Simulation summary

formula & symmetry & case & method & remark & result \\
\hline
GeSb2S2Te2 & R3m & sheet, 1 layer & HSE06 hybrid DFT & - & ionisation energy 5.15 eV \\
orthorhombic copper silver sulfide & Pnma & (010) face, 7.9 Å film & r2SCAN meta-GGA & - & ionisation energy 5.58 eV \\
Si4Ge3Sn & Pm & neutral Si interstitial, under +0.75% of biaxial strain in the (100) plane (on the ordered crystal's own axes), 32-atom cell & DFT (PBE) & - & calculated HOMO-LUMO energy gap ΔE$_{HL}$ 0.000 eV \\
C15 HfNi$_2$ & - & Au substitutional on Ni, 1 in 16 & DFT (PBE) & - & energy of substitution 0.52 eV \\
orthorhombic ordered Mg$_{0.75}$Zn$_{0.25}$O & Pmmm & neutral vacancy on the O sublattice (site 2 of 3), 32-atom cell & DFT (PBEsol) & - & average displacement of first-nearest-neighbor atoms away from the defect site -0.040 Å; maximum change in position of a host atom 0.280 Å \\
rhombohedral Fe$_7$Mo$_6$ & R$\bar{3}$m & vanadium substitutional on Mo (15-fold site), 16.7% V & DFT-LDA & - & DOS within ~0.4 eV of E$_F$ 1.286 states/eV per atom; spin polarisation in the vicinity of the Fermi level -4.93 %; net magnetic moment of the simulation cell (spin only) 2.9 Bohr magnetons; highest spin moment of any atom 0.628 Bohr magnetons \\
tetragonal MgTaNbO$_6$ & P$\bar{4}$2$_1$m & - & DFT (PBE) & - & calculated band gap E$_g$ 2.36 eV \\
D1a MoNi$_4$ & - & (110) face, 8.1 Å film & DFT (PBE) & - & surface energy 2.47 J m-2 \\
SnGeSi & C2/m & (100) surface, 12.4 Å film, hydrogen-capped & DFT-LDA & - & calculated minimum direct band gap 0.554 eV \\
Al2AsSb & P2 & - & DFT (PBEsol) & - & unit-cell edge length a 5.935 Å; cell parameter along the b axis 5.930 Å; lattice parameter c 9.327 Å \\
monoclinic Al$_5$Ga$_3$PAs$_7$ & Cm & - & r2SCAN meta-GGA & - & atomic volume 22.6 Å^3/atom \\
α-Mg3Bi2 & P-3m1 & (11-20) surface, 7.0 Å film & DFT (PBEsol) & - & surface energy 0.56 J m-2 \\
β-trisilicon tetranitride & - & C substitutional on N (site 1 of 2), 1 in 24 & MACE-MPA-0 (machine-learned potential) & - & energy of substitution 2.88 eV \\
alpha-molybdenum diboride & - & (11$\bar{2}$0) face, 9.1 Å film & SevenNet-0 (machine-learned potential) & - & surface energy 1.13 J m-2 \\
α-aluminum(III) oxide & R$\bar{3}$c & (10$\bar{1}$1) face, 4.0 Å film & DFT (PBE) & - & ⟨d$_{NN}$⟩ 1.734 Å; separation of the film's two opposite outermost atomic planes 3.955 Å; shortest interatomic distance 1.689 Å \\
WN2 & P63/mmc & (11-20) surface, 4.4 Å film & DFT (PBEsol) & - & surface energy 3.62 J m-2 \\
monoclinic Sr$_2$HfSnO$_6$ & C2/m & Pb substitutional on Sn, 1 in 4 & DFT (PBEsol) & - & unit-cell edge length a 9.963 Å; cell parameter along the b axis 5.761 Å; lattice parameter c 5.791 Å; mean dopant–neighbour distance over the 6 closest atoms 2.140 Å; per-atom volume change ΔV/V$_0$ 1.246 % \\
monoclinic V$_2$NbTe$_6$ & C2/m & neutral Te self-interstitial, 27-atom cell & DFT (PBEsol) & - & DOS within ~0.4 eV of E$_F$ 0.655 states/eV per atom; spin polarisation in the vicinity of the Fermi level 5.86 %; net magnetic moment of the simulation cell (spin only) 2.297 Bohr magnetons; highest spin moment of any atom 1.732 Bohr magnetons \\
trigonal Ge$_2$SiC & P3m1 & - & PET-MAD-S 1.6 (machine-learned potential) & - & atomic volume 16.4 Å^3/atom \\
orthorhombic In$_5$GaAs$_6$ & Amm2 & neutral vacancy on the In sublattice (next to 6 As and 2 In), 24-atom cell, from the pure elements & revPBE & doubtful: it includes the strain energy of another functional's geometry & ΔE$_f$ 0.26 eV \\
monoclinic Ta$_3$CN$_2$ & Cm & - & DFT (PBEsol) & - & formation energy from the elements -1.01 eV per atom \\
tetragonal rutile tin(IV) oxide & - & N substitutional on O, under +3% of biaxial strain in the (001) plane, 12.5% N & r2SCAN meta-GGA & - & net magnetic moment of the simulation cell (spin only) 1 Bohr magnetons; highest spin moment of any atom 0.632 Bohr magnetons \\
MgZn2Si3N6 & Cm & - & PBE+D3(BJ) & - & mean bond length at the Zn site for 4-fold coordination 1.986 Å; mean bond length at the Mg site for 4-fold coordination 1.987 Å \\
orthorhombic Ba$_3$ZrTi$_2$O$_9$ & Cmm2 & N substitutional on O (next to 2 Ti), 1 in 18 & optB88-vdW & doubtful: it includes the strain energy of another functional's geometry & energy of substitution 4.87 eV \\